Calculated properties

Task: estimate the HSE06 on r2SCAN geometries result for a Zn atom (bonded to 3 O; to 4 O without the defect; 3.49 Å from the defect) at interstitial H (charge -1; as a hydroxyl; nearest metals Zn at 2.2 Å, Zn at 2.3 Å, Zn at 2.4 Å, Zn at 2.4 Å and Zn at 2.5 Å) in amorphous indium-zinc oxide (1:5 In:Zn) (remark: such values missed their lab check; a learned potential made the glass; metals trap two of the electrons, and in HSE06 such forms are almost never as stable as charge +1; includes a lasting rearrangement of the glass).
Answer: ⁶⁷Zn NQCC (C_Q) 48.6 MHz